First-principles data

With WC, we obtain for rhombohedral Be3ZnS2Se2 (11-20) (R3m, #160) (9.0 Å film) an E_vac − E_CBM of 3.90 eV.

Calculations on rhombohedral BAlAsBi (11-20) (R3m, #160) (7.9 Å film) with LDA yield an E_vac − E_CBM of 4.34 eV.

With r2SCAN+rVV10, we obtain for wurtzite GaSb (10-10) (P63mc, #186) (15.2 Å film) an E_vac − E_CBM of 4.03 eV. Experimentally, GaSb (cubic, F-43m) has an electron affinity of 4.06 eV (300 K).

Calculations on the (11-20) surface of CdHg4S5 (R3m) (8.3 Å film) with PBEsol yield an E_vac − E_CBM of 4.76 eV.

With PBE, we obtain for rhombohedral Sc2O3 (0001) (R-3c, #167) (4.7 Å film) an E_vac − E_CBM of 1.04 eV.

Calculations on a (110) slab of orthorhombic tridymite (SiO2) (C2221, #20) (13.2 Å film) with PBE yield an E_vac − E_CBM of 4.91 eV. In the lab, SiO2 (amorphous) shows an electron affinity of 0.9 eV (298 K).

With PBEsol, we obtain for a sheet of Ge3H (with F for the outermost H) an E_vac − E_CBM of 6.84 eV.

With r2SCAN+rVV10, we obtain for an ultrathin sheet of monoclinic HfZr2TiSe8 (P2/m, #10) (2 layers) an E_vac − E_CBM of 5.40 eV.

With HSE06, we obtain for trigonal HgZnSeTe (11-20) (P3m1, #156) (4.3 Å film) an E_vac − E_CBM of 3.23 eV.

With r2SCAN, we obtain for hexagonal La2O2S (10-11) (9.3 Å film) an E_vac − E_CBM of 1.72 eV.

Calculations on CuPt-type In0.5Ga0.5As (11-20) (8.3 Å film) with PBE yield an E_vac − E_CBM of 3.71 eV.

With PBE, we obtain for the (10-10) surface of Ga6AsP2Sb3 (P31m) (6.2 Å film) an E_vac − E_CBM of 4.54 eV.

With PBEsol, we obtain for tetragonal LaAgOS (100) (P4/nmm, #129) (4.0 Å film) an E_vac − E_CBM of 3.41 eV.

With HSE03, we obtain for a sheet of tetradymite-type Sb2SeTe2 (R-3m) (2 layers) an E_vac − E_CBM of 4.35 eV.

Calculations on trigonal ordered Sc0.5Al0.5N (11-20) (P3m1, #156) (10.0 Å film) with PBEsol yield an E_vac − E_CBM of 2.10 eV.

Calculations on an ultrathin sheet of monoclinic Sn2PtS3Se3 (Cm, #8) (1 layer) with rVV10 (remark: doubtful) yield an E_vac − E_CBM of 4.86 eV.